Simulation summary

Boltzmann equation in r2SCAN+U run on MgVO₂ (R3̄m), temperature: 300 (remark: without scattering by spins) finished: r2SCAN+U direction-averaged lattice thermal conductivity κL at 300 K = 37.2 W/(m·K), r2SCAN+U BTE phonon thermal conductivity κph in the direction of poorest heat conduction at 300 K = 30.71 W/(m·K), ratio of maximum to minimum directional lattice thermal conductivity at 300 K from the Boltzmann transport equation with r2SCAN+U = 1.32
Boltzmann equation in r2SCAN+U run on K₄Cu₂O₃ (P1̄), temperature: 300 finished: r2SCAN+U direction-averaged lattice thermal conductivity κL at 300 K = 0.93 W/(m·K), r2SCAN+U BTE phonon thermal conductivity κph in the direction of poorest heat conduction at 300 K = 0.69 W/(m·K), ratio of maximum to minimum directional lattice thermal conductivity at 300 K from the Boltzmann transport equation with r2SCAN+U = 1.86, mean relative phonon linewidth at 300 K (BTE, r2SCAN+U) = 5.68 %, proportion of κ_lat due to intermode phonon tunnelling at 300 K (Boltzmann transport, r²SCAN+U) = 38.63 %
Boltzmann equation in r2SCAN+U run on NiSi(BO3)2 (R-3), temperature: 300 (remark: without scattering by spins) finished: r2SCAN+U direction-averaged lattice thermal conductivity κL at 300 K = 23.4 W/(m·K), r2SCAN+U BTE phonon thermal conductivity κph in the direction of poorest heat conduction at 300 K = 18.73 W/(m·K), ratio of maximum to minimum directional lattice thermal conductivity at 300 K from the Boltzmann transport equation with r2SCAN+U = 1.37
Boltzmann equation in r2SCAN+U run on 3R-CuRhO₂, temperature: 300 finished: r2SCAN+U direction-averaged lattice thermal conductivity κL at 300 K = 72.1 W/(m·K), r2SCAN+U BTE phonon thermal conductivity κph in the direction of poorest heat conduction at 300 K = 66.99 W/(m·K), ratio of maximum to minimum directional lattice thermal conductivity at 300 K from the Boltzmann transport equation with r2SCAN+U = 1.11, mean relative phonon linewidth at 300 K (BTE, r2SCAN+U) = 0.61 %, proportion of κ_lat due to intermode phonon tunnelling at 300 K (Boltzmann transport, r²SCAN+U) = 0.10 %